Crystal  Case  Method  Remark  Surface-normal component of the infrared intensity per cell [km/mol]
(110)-oriented silicon with hydrogen surface termination outside the reaction site  band of the bend of SiH bonded to three Si (8 modes per cell) at the reacting site after the step SiHCl3(g) → SiCl3* + H* (at two bonded surface atoms (bare Si and bare Si)), computational cell 1.3 nm² in area  rev-vdW-DF2  not checked against measurements; the product may have lower forms  4.3
alpha-cristobalite SiO2 (101) surface carrying 4.9 × 10¹⁴ single silanols/cm²  band of the bend of OH bonded to Hf and Si (mixed with the bend of OH bonded to Si; motion of the slab's own bonds; the higher in wavenumber of 2 such; 2 modes per cell) at the reacting site before the step Hf-O-H* + SiCl4 → Hf-O-SiCl3* + HCl (earlier: HfCl4 binds at O-H and loses Cl as HCl, then H2O replaces the grafted group's Cl with OH, releasing HCl (three times)), computational cell 1.6 nm² in area  PBEsol  not checked against measurements  230